{"compound": "gas-phase reaction AlHCl2 → AlHCl + Cl", "method": "PBE0-D3(BJ)", "Al-L bond length in the reactant (L = leaving ligand, bound through Cl) [angstrom]": 2.081, "summed Wiberg-Mayer bond order to the departing ligand": 0.97, "relaxed force constant of the breaking bond [N/m]": 269, "net Bader charge on the leaving group in the reactant [e]": -0.82, "non-ZPE-corrected dissociation energy to fragments in their unrelaxed geometries [kJ mol⁻¹]": 490}
{"compound": "gas-phase reaction AlCl2Br → AlClBr + Cl", "method": "PBE0-D3(BJ)", "Al-L bond length in the reactant (L = leaving ligand, bound through Cl) [angstrom]": 2.070, "summed Wiberg-Mayer bond order to the departing ligand": 0.96, "relaxed force constant of the breaking bond [N/m]": 280, "net Bader charge on the leaving group in the reactant [e]": -0.80, "non-ZPE-corrected dissociation energy to fragments in their unrelaxed geometries [kJ mol⁻¹]": 472}
{"compound": "gas-phase reaction AlCl2(NEtMe) → AlCl(NEtMe) + Cl", "method": "PBE0-D3(BJ)", "Al-L bond length in the reactant (L = leaving ligand, bound through Cl) [angstrom]": 2.085, "summed Wiberg-Mayer bond order to the departing ligand": 0.94, "relaxed force constant of the breaking bond [N/m]": 265, "net Bader charge on the leaving group in the reactant [e]": -0.82, "non-ZPE-corrected dissociation energy to fragments in their unrelaxed geometries [kJ mol⁻¹]": 491}